bare C54-TiSi2(001) versus amorphous SiO2 with 4.1 OH per nm², initial uptake of MoCl5 after the inhibitor butanethiol (100 Pa; a layer with a one-molecule gap in each cell wherever it stays), precursor at 10 Pa by transition-state theory on r2SCAN+rVV10 (no better than guessing on published processes) (remark: this method missed its lab check on sticking probabilities; first steps on ideal surfaces, not a film's selectivity; one patch of a glass that a learned potential made; the slab has a lower form; this approach missed its lab check on selectivity; uptake on SiO2 may be too low; uptake on TiSi2(001) is rough) -> base-10 logarithm of the TiSi2(001)-to-SiO2 uptake rate ratio at 250 °C 1.0